r2SCAN predicts that Y9AlGe3S21 (space group R3) has a centroid of the occupied S 3p PDOS (E_VBM = 0) of -2.17 eV.
r²SCAN+rVV10 predicts that SbS2H (space group Pnma) has a centroid of the occupied S 3p PDOS (E_VBM = 0) of -2.76 eV.
r²SCAN+rVV10 gives Zn2LaCsCl8 (space group R-3) a centroid of the occupied Zn 3d PDOS (E_VBM = 0) of -5.21 eV, a Cl 3p electron count per atom (filled states) of 5.6 and a centroid of the occupied Cl 3p PDOS (E_VBM = 0) of -1.70 eV.
r²SCAN+rVV10 predicts that Pb5AgCl12 (space group C2/m) has a centroid of the occupied Cl 3p PDOS (E_VBM = 0) of -2.02 eV.